| Formula | System | Method | Remark | Size of the quadrupole coupling C_Q of ²H (mean over 63 sites) [MHz] | Size of the quadrupole coupling C_Q of ²H (lowest of 63 sites) [MHz] | Size of the quadrupole coupling C_Q of ²H (highest of 63 sites) [MHz] | Scatter (1σ) of the size of the quadrupole coupling C_Q of ²H (over 63 sites) [MHz] | Size of the quadrupole coupling C_Q of ²H (mean over the 4 sites where its O is bonded to 2 Ga) [MHz] | Size of the quadrupole coupling C_Q of ²H (mean over the 3 sites where its O is bonded to 2 Ga and 1 Zn) [MHz] |
|---|---|---|---|---|---|---|---|---|---|
| non-crystalline InGaZnO4 | hydroxyl's H at interstitial H (charge -1; with two electrons trapped on metals) | LAK on r2SCAN geometries | such values missed their lab check, which had only other elements; a learned potential made the glass; some sites may ionize in a larger cell; some sites aren't minima in HSE06; most sites include a lasting rearrangement of the glass; most sites are probably less stable than at charge +1 | 0.240 | 0.145 | 0.308 | 0.039 | 0.216 | 0.254 |